Simulation summary

iridium monosilicide (IrSi) (Pnma, no. 62), iron impurity atoms dissolved, element-rich limits at μi = μi(pure element) or where a vacancy formation energy reaches zero, other compounds neglected by DFT (r2SCAN) (remark: not checked against measurements) => equilibrium activation energy of diffusion as an interstitial, from its most stable site (Ir-rich) 2.48 eV, equilibrium activation energy of diffusion as an interstitial, from its most stable site (Si-rich) 3.94 eV
amorphous GaZnO_x (Ga/Zn = 1/5), O atom (bonded to 4 Zn; 3.57 Å from the defect) at interstitial H (charge +1; as a hydroxyl; nearest metals Zn at 2.4 Å, Zn at 2.5 Å, Zn at 2.6 Å, Zn at 2.8 Å and Zn at 2.8 Å) by DFT (r2SCAN) (remark: not checked against measurements; a learned potential made the glass; without the cell's charged background, about 0.2 eV higher per unit of positive charge; with the core hole its sign may differ) => initial-state O 1s binding-energy shift (relative to its element's mean in the defect-free film) 0.10 eV, initial-state O 1s binding-energy shift (relative to the same atom without the defect) 0.25 eV
fluorinated monoclinic HfO2(001) with 7.6 × 10¹⁴ bridging F atoms/cm², C atom (bonded to 3 H and Si; one of 3 alike) of intact adsorbed SiMe3(NMe2), θ = 0.95 nm⁻² by r²SCAN ΔSCF on r²SCAN+rVV10 geometries (remark: not checked against measurements; one of several forms of this termination; the surface is metastable, as it has a lower form) => core-level C 1s binding-energy shift (relative to C bonded to 3 H and Si in gaseous SiMe3(NMe2)) -0.04 eV, initial-state part of the C 1s shift (relative to C bonded to 3 H and Si in gaseous SiMe3(NMe2)) 0.95 eV, final-state (screening) part of the C 1s shift (relative to C bonded to 3 H and Si in gaseous SiMe3(NMe2)) -0.99 eV
HCHO adsorbed on Mo(110) precovered with 6.2 I per nm², 1.12 nm² cell by r²SCAN+rVV10//rev-vdW-DF2 (remark: the same calculation in rev-vdW-DF2 missed its lab check on clean surfaces) => adsorption energy (negative if bound) -1.61 eV, change in adsorption energy from the clean surface (positive if weaker) 1.07 eV
the aqueous cleavage of the Si-O bond of Si(OSiH3)F2-OSiH3 (a cluster model of SiO2) by water (helped by H3PO4), 3 further explicit waters, etchant at 1 mol/L, associative path by PBE0-D3(BJ)/SMD//B3LYP-D4 (remark: this method missed its lab check) => Gibbs energy of the fourth transition state relative to the separated reactants (Si-O breaks, 25 °C) 55.8 kJ/mol
CdF2(111) surface, reaction Cd* + 2 F* + H2(g) → Cd vacancy + CdHF(g) + HF(g) at a top Cd atom (originally bonded to 7 F), in-plane supercell area: 1.50 nm2 by ωB97M-V//r²SCAN+rVV10 (remark: r2SCAN+rVV10 missed its lab check on which materials etch) => overall reaction energy per atom removed 4.61 eV
amorphous InZnO_x (In/Zn = 1/2), In atom (bonded to 5 O and 1 H; to 5 O without the defect; 2.24 Å from the defect) at interstitial H (charge -1; as H on metal; nearest metals In at 1.9 Å, Zn at 2.0 Å, In at 2.2 Å, In at 3.2 Å and In at 3.2 Å) by DFT (r2SCAN) (remark: not checked against measurements; a learned potential made the glass; usually not the lowest form at this charge; without the cell's charged background, about 0.2 eV higher per unit of positive charge; with the core hole its sign may differ) => initial-state In 1s binding-energy shift (relative to its element's mean in the defect-free film) -0.32 eV, initial-state In 1s binding-energy shift (relative to the same atom without the defect) -0.09 eV
low-cristobalite SiO2(101) (single-silanol coverage: 4.9 nm⁻²), band of the O-H stretch of OH bonded to Hf and In (mixed with the O-H stretch of OH bonded to Hf; one mode per cell) at the reacting site after the step Hf-O-H* + InMe3 → Hf-O-InMe2* + CH4 (earlier: HfCl4 binds at O-H and loses Cl as HCl, then H2O replaces the grafted group's Cl with OH, releasing HCl (three times)), slab model with a cell area of 1.6 nm² by rev-vdW-DF2 (remark: such values missed their lab check in r2SCAN+rVV10; the product may have lower forms) => harmonic wavenumber 3727 cm-1
non-crystalline In–Ga–Zn oxide with [In]:[Ga]:[Zn] = 2:1:3, O atom (bonded to 2 Ga and 1 Zn; 3.54 Å from the defect) at an O vacancy holding one H (charge +1; as H on metal; the missing O was bonded to 2 In and 2 Zn; nearest metals Zn at 2.0 Å, In at 2.1 Å, In at 2.4 Å, Zn at 2.5 Å and Zn at 3.5 Å) by HSE06 on r²SCAN geometries (remark: such values missed their lab check; a learned potential made the glass) => quadrupole coupling C_Q of ¹⁷O -4.38 MHz
Si dangling bond back-bonded to three C atoms near the interface of SiO2 on the polar faces of 4H-SiC (model 3), 0.6 Å into the 4H-SiC from interface 1, the Si face, (0001), of 4H-SiC against SiO2, total charge 0, reaction: Si• + H2 → Si-H + H by hybrid DFT (HSE06) (remark: one path at one site in one model; this method missed its lab check) => reaction energy from separated reactants to separated products 0.66 eV
CoF2(110) surface, reaction Co* + 2 F* + 2 Hacac(g) → Co vacancy + Co(acac)2(g) + 2 HF(g) at a top Co atom (originally bonded to 5 F), in-plane supercell area: 1.25 nm2 by r²SCAN+rVV10 (remark: this method missed its lab check on which materials etch; another spin state is close in energy) => overall reaction energy per atom removed 2.86 eV
the reaction CH2CC* → CHCC* + H* on Al/Cu-terminated θ-CuAl2(101) by rev-vdW-DF2 (remark: this method missed its lab check; the surface itself rearranges; the barrier may be far too high, as the path may not begin at the reactant's lowest pose) => activation barrier from the adsorbed reactant 1.46 eV